First-principles data

compound & symmetry & case & method & remark & net magnetization [μ_B/atom] & measured \\
\hline
manganese aluminum germanide & Pmmn & all spins aligned parallel & HSE06 & - & 1.04 & MnAlGe (Cu2Sb type, P4/nmm): saturation moment per atom = 0.567 μB \\
FeBi$_2$PbO$_6$ & R3 & - & BEEF-vdW & - & 0.20 & - \\
Mn$_2$Ga$_3$ & P4/m & magnetic moments reversed on every other (001) plane & MGGAC & - & 0.00 & - \\
Ba2SrIrO6 & Fm-3m & - & PBEsol & doubtful: a missing or small moment may come from starting with too little spin, or none & 0.00 & - \\